According to r2SCAN on HSE06 geometries, the Mn–Mg complex (MnGa–MgGa) in wurtzite gallium nitride (No. 186) (charge 0, spin 3/2, about Cs symmetry, nucleus: Ga with 4 N at 1.90 to 2.01 Å, 3.23 Å from the atom with the most spin, mean of 2 alike) has an e²qQ/h for ⁶⁹Ga of 17.8 MHz and a Voronoi spin population of the atom of 0.012 electrons.